Calculated properties

DFT-PBEsol run on AlPbO3 (space group P-31m) finished: bulk modulus = 79 GPa
DFT-PBEsol run on ordered Zn0.25Cd0.25Hg0.5Se0.25S0.5Te0.25 (space group Pm, #6) finished: bulk modulus = 54 GPa
MACE-MPA-0 (machine-learned potential) run on ordered MgSiP0.5Sb1.5 (space group C2, #5) finished: bulk modulus = 51 GPa
PET-OMAD-S (machine-learned potential) run on In2VAsO8 (space group Amm2, #38) finished: bulk modulus = 78 GPa
DFT-PBEsol run on SrBaNI (space group P-3m1, #164) finished: bulk modulus = 43 GPa
EAM (force field) run on Pt2AuCu2 (space group C2/m, #12) finished: bulk modulus = 202 GPa
DFT-PBEsol run on TiPtAl5 (space group P4/mmm, #123) finished: bulk modulus = 121 GPa
DFT-PBEsol run on TiSi2-type RuAl2 finished: bulk modulus = 180 GPa
DFT-PBEsol run on AlSc3O6 (space group R3) finished: bulk modulus = 193 GPa
PET-OMat-S (machine-learned potential) run on ordered Pt2Pd2Mg0.5Cd0.5 (space group C2/m, #12) finished: bulk modulus = 167 GPa
PET-MAD-S 1.6 (machine-learned potential) run on LiBa2AgAs2 (space group P-6m2, #187) finished: bulk modulus = 43 GPa
DFT-PBEsol run on Ga3AlBAs5 (space group R3m, #160) finished: bulk modulus = 77 GPa
SevenNet-0+D3(BJ) (machine-learned potential) run on BaSiSe3 (space group C2/m) finished: bulk modulus = 21 GPa
MACE-MPA-0 (machine-learned potential) run on W4Nb3 (space group R3m, #160) finished: bulk modulus = 292 GPa
DFT-PBEsol run on KLaIn2I6 (space group R3, #146) finished: bulk modulus = 11 GPa
PET-OMAD-S (machine-learned potential) run on Ca2MgIn3Zn4 (space group C222) finished: bulk modulus = 51 GPa
DFT-HSE06 run on Al2GaN2As (space group P3m1) finished: bulk modulus = 125 GPa
PET-MAD-S 1.6 (machine-learned potential) run on ordered CsTaTe0.5S0.5Se2 (space group P1, #1) finished: bulk modulus = 15 GPa
HISS run on ordered Mg0.2Cd0.4Hg0.4Se (space group I-4m2, #119) finished: bulk modulus = 54 GPa
DFT-PBEsol run on Mg7In (space group P-6m2) finished: bulk modulus = 39 GPa
MACE-MPA-0 (machine-learned potential) run on BaSrPdO2Se (space group I4/mmm, #139) finished: bulk modulus = 56 GPa
PET-OMat-S (machine-learned potential) run on BaCaBiBr (space group R-3m, #166) finished: bulk modulus = 25 GPa
DFT-PBEsol run on Mg2Cd2Zn2Te5S (space group C2) finished: bulk modulus = 45 GPa
DFT-PBEsol run on Zn3Be3Se5Te (space group P3m1, #156) finished: bulk modulus = 68 GPa